| Compound | Symmetry | Theory | Rms displacement along one axis at 0 K (Ca) [Å] | Rms displacement along one axis at 0 K (Zn) [Å] | Rms displacement along one axis at 0 K (N) [Å] |
|---|---|---|---|---|---|
| CaZn2N2 | P-3m1, trigonal | r²SCAN | 0.045 | 0.041 | 0.055 |